Calculated properties

With LDA, we obtain for the point defect Mn<sub>Sb</sub> (3-fold site) in Sb<sub>2</sub>AsS<sub>2</sub> [C2/m, no. 12] (1 out of 12) (remark: doubtful: it includes the strain energy of another functional's geometry) a substitution energy of 1.47 eV.

Calculations on the point defect Hg<sub>Al</sub> in TiNbMoAl [P4mm, no. 99] (1 out of 8) with HISS yield a density of states within about 0.4 eV of the Fermi level of 0.383 states/eV per atom.